CsRbSe(100) surface in P4/nmm, t_film = 5.7 Å
functional: PW91
ionization energy: 2.48 eV

B27 TiSi(100) surface, t_film = 12.9 Å
functional: r²SCAN
calculated band gap: 0.00 eV
experiment: bulk TiSi (Pnma): band gap 0 eV (metallic, no gap)